Simulation summary

Formula	Case	Theory	Remark	Log10 of the Eyring rate per bond in s⁻¹ (80 °C, 1 mol/L of preassociated etchant)	Log10 of the Eyring rate per bond in s⁻¹ (160 °C, 1 mol/L of preassociated etchant)
the aqueous cleavage of the Si-N bond of Si(NH2)2F-NHSiH3 (a cluster model of silicon nitride) by H2SO4	3 further explicit waters, etchant at 1 mol/L, its parts already together, associative path	r2SCAN-D4/SMD//B3LYP-D4	this method missed its lab check; the change with temperature is unreliable; probably overstates the barrier, as another protonated group would leave first; ωB97M-V's Si-N barriers are far below those from measured etch rates	8.0	9.0
H2SO4-induced splitting of TaO(OH)2-OTaO(OH)2 (Ta2O5 model cluster) at its Ta–O bond under aqueous conditions	3 further explicit waters, etchant at 1 mol/L, its parts already together, a path on which the metal first binds the new group	LC-ωPBE-D3(BJ)/SMD//B3LYP-D4	this method missed its lab check; the change with temperature is unreliable; the metal has fewer neighbors than in many solids, so may react far more easily than its film; the metal may hold too few waters; ωB97M-V's barriers on metals are below measured ones; forms with a further bridge, which can be much lower, were left out	4.1	5.7